Crystal, Space group, Case, Functional, Remark, Log10 of the permeability in atoms/(m s) (100 °C), Log10 of the permeability in atoms/(m s) (400 °C), Log10 of the permeability in atoms/(m s) (800 °C)
ZrN, Fm-3m, "He migration by the interstitial mechanism, under 1 bar of He, as if the solution stayed dilute and no compound formed", PBEsol + harmonic transition-state theory on rescaled r2SCAN geometries and vibrations, not checked against measurements, -52.6, -22.0, -7.8